Calculated properties

We ran ωB97M-V//ωB97X-D3(BJ) on the gas-phase reaction WF6 + Si(O)(OSiH3)2 → W(OSiF(OSiH3)2)F5 (second reactant: a molecular model of a silanone, which is an Si=O; surface modeled: silica) (remark: not checked against measurements) and found that its heat of reaction ΔH at 298 K is -344.3 kJ mol⁻¹, its ΔG of reaction at 100 °C and 1 bar is -282.4 kJ mol⁻¹, its ΔG of reaction at 200 °C and 1 bar is -265.1 kJ mol⁻¹, its ΔG of reaction at 300 °C and 1 bar is -248.0 kJ mol⁻¹ and its ΔG of reaction at 400 °C and 1 bar is -230.9 kJ mol⁻¹.
We ran r2SCAN+rVV10//PBE0-D3(BJ) on the gas-phase reaction BHF2 → BF + HF (remark: not checked against measurements) and found that its ΔH_rxn at 298 K is 385.6 kJ mol⁻¹.
We ran PBE0-D3(BJ) on the gas-phase reaction B(OiPr)3 + H2S → B(OiPr)2(SH) + iPrOH (remark: not checked against measurements) and found that its heat of reaction at 298 K (ΔH, negative if exothermic) is 61.5 kJ mol⁻¹ and its reaction entropy at 298 K and 1 bar is 41 J/(mol K).
We ran ωB97M-V//ωB97X-D3(BJ) on the gas-phase reaction MoOF4 + HOSiH2OSiH2OH → MoO(OSiH2OSiH2OH)F3 + HF (second reactant: a molecular model of a pair of neighbouring silanols; surface modeled: silica) (remark: not checked against measurements; the new group bends back onto the metal, which a surface may not allow) and found that its heat of reaction ΔH at 298 K is -42.9 kJ mol⁻¹, its ΔG of reaction at 100 °C and 1 bar is -24.3 kJ mol⁻¹, its ΔG of reaction at 200 °C and 1 bar is -19.6 kJ mol⁻¹, its ΔG of reaction at 300 °C and 1 bar is -15.0 kJ mol⁻¹ and its ΔG of reaction at 400 °C and 1 bar is -10.6 kJ mol⁻¹.
When the gas-phase reaction Be(NEt2)2 → BeH(NEt2) + EtN=CHMe is calculated with r2SCAN-D4//PBE0-D3(BJ) (remark: not checked against measurements), the heat of reaction at 298 K (ΔH, negative if exothermic) is 171.4 kJ mol⁻¹.
We ran CCSD(T)//ωB97X-D3(BJ) on the bimolecular oxidative-addition reaction between PtCl₂(CO)(g) and HCl(g) producing PtHCl₃(CO)(g) (remark: the same calculation in ωB97M-V missed its lab check on transition metals' reaction enthalpies) and found that its heat of reaction ΔH at 298 K is -1.2 kJ mol⁻¹.
We ran ωB97M(2)//PBE0-D3(BJ) on the gas-phase reaction Sb(NHMe)3 → SbH(NHMe)2 + HN=CH2 (remark: not checked against measurements) and found that its heat of reaction at 298 K (ΔH, negative if exothermic) is 120.6 kJ mol⁻¹.
When the gas-phase insertion Ru(CH3)Cp(CO)2 + SiH2 → Ru(SiH2CH3)Cp(CO)2 is calculated with PW6B95-D3(BJ)//ωB97X-D3(BJ) (remark: the same calculation in ωB97M-V missed its lab check on transition metals' reaction enthalpies), the heat of reaction ΔH at 298 K is -356.9 kJ mol⁻¹.
We ran r2SCAN-D4//ωB97X-D3(BJ) on the gas-phase reaction Si(OCH3)3(CH2CH2CH3) + cyclo[OSiH2OSiH2] → Si(OCH3)2(CH2CH2CH3)(OSiH2OSiH2OCH3) (second reactant: a molecular model of a siloxane ring of two Si; surface modeled: silica) (remark: not checked against measurements) and found that its heat of reaction ΔH at 298 K is -162.4 kJ mol⁻¹.
When the gas-phase reaction B(OEt)3 → BH(OEt)2 + MeCHO is calculated with r2SCAN-D4//PBE0-D3(BJ) (remark: not checked against measurements), the heat of reaction at 298 K (ΔH, negative if exothermic) is 187.9 kJ mol⁻¹.
We ran CCSD(T)//ωB97X-D3(BJ) on the gas-phase reaction CH3CH2OH + cyclo[OSiH2OSiH2] → CH3CH2OSiH2OSiH2OH (second reactant: a molecular model of a siloxane ring of two Si; surface modeled: silica) (remark: not checked against measurements) and found that its heat of reaction ΔH at 298 K is -130.9 kJ mol⁻¹.
We ran r2SCAN-D4//PBE0-D3(BJ) on the gas-phase reaction Zr(N(CH3)2)4 → Zr(N(CH3)2)3(CH3N) + CH3 (remark: not checked against measurements) and found that its ΔH_rxn at 298 K is 302.6 kJ mol⁻¹.
We ran ωB97M(2)//PBE0-D3(BJ) on the gas-phase reaction PtMe2(cod) + H2 → PtHMe(cod) + CH4 (cod: 1,5-cyclooctadiene) (remark: not checked against measurements) and found that its heat of reaction at 298 K (ΔH, negative if exothermic) is -47.7 kJ mol⁻¹.
When the ligand-exchange pathway from TiBr₄ + SiCl₄ to TiBr₃Cl + SiBrCl₃ in the gas phase is calculated with CCSD(T)//ωB97X-D3(BJ) (remark: not checked against measurements), the heat of reaction ΔH at 298 K is 10.0 kJ mol⁻¹.
We ran RPBE//PBE0-D3(BJ) on the gas-phase reaction CH3CH2CHCH2 → CH2CHCH2 + CH3 and found that its ΔH_rxn at 298 K is 268.7 kJ mol⁻¹.
When the gas-phase reaction EtCpH → cyclo[C(CHCH3)CHCHCHCH] + H2 (EtCpH: 1-ethylcyclopentadiene) is calculated with ωB97M(2)//PBE0-D3(BJ) (remark: not checked against measurements), the ΔH_rxn at 298 K is 108.7 kJ mol⁻¹.
We ran PBE0-D3(BJ)//ωB97X-D3(BJ) on the gas-phase reaction MoCl5 + Si(OH)(OSiH3)3 → Mo(OSi(OSiH3)3)Cl4 + HCl (second reactant: a molecular model of a lone silanol; surface modeled: silica) (remark: not checked against measurements) and found that its heat of reaction ΔH at 298 K is -44.7 kJ mol⁻¹.
When the gas-phase reaction AlCl2(O2CH) → AlHCl2 + CO2 is calculated with CCSD(T)//PBE0-D3(BJ) (remark: not checked against measurements), the heat of reaction at 298 K (ΔH, negative if exothermic) is 176.6 kJ mol⁻¹.
When the gas-phase reaction AlH3 → AlH + H2 is calculated with RPBE//PBE0-D3(BJ) (remark: the same calculation in ωB97M-V missed its lab check), the ΔH_rxn at 298 K is 108.6 kJ mol⁻¹.
We ran rev-vdW-DF2//PBE0-D3(BJ) on the gas-phase reaction PtF6 → PtF5 + F (remark: not checked against measurements; spin-orbit coupling is treated only roughly) and found that its ΔH_rxn at 298 K is 298.4 kJ mol⁻¹.
When the gas-phase silylation reaction TiCl₄ + Si₂Cl₆ → Ti(SiCl₃)Cl₃ + SiCl₄ is calculated with ωB97M-V//ωB97X-D3(BJ) (remark: not checked against measurements), the heat of reaction ΔH at 298 K is 50.9 kJ mol⁻¹, the ΔG of reaction at 100 °C and 1 bar is 49.3 kJ mol⁻¹, the ΔG of reaction at 200 °C and 1 bar is 49.4 kJ mol⁻¹, the ΔG of reaction at 300 °C and 1 bar is 49.6 kJ mol⁻¹ and the ΔG of reaction at 400 °C and 1 bar is 49.8 kJ mol⁻¹.
When the gas-phase reaction WHF3 → WF2 + HF is calculated with CCSD(T)//PBE0-D3(BJ) (remark: not checked against measurements; spin-orbit coupling is treated only roughly; a ground state's spin is unsure), the heat of reaction at 298 K (ΔH, negative if exothermic) is 230.0 kJ mol⁻¹.
When the gas-phase reaction WO2HCl → WO2 + HCl is calculated with PBE0-D3(BJ) (remark: not checked against measurements), the heat of reaction at 298 K (ΔH, negative if exothermic) is 374.2 kJ mol⁻¹ and the reaction entropy at 298 K and 1 bar is 139 J/(mol K).
We ran r2SCAN-D4//ωB97X-D3(BJ) on the gas-phase abstraction Rh(acac)(cod) + OH → Rh(cyclo[CH2CH2CHCHCH2CHCHCH])(acac) + H2O (acac: acetylacetonate, cod: 1,5-cyclooctadiene) (remark: the same calculation in ωB97M-V missed its lab check on transition metals' reaction enthalpies) and found that its heat of reaction ΔH at 298 K is -125.5 kJ mol⁻¹.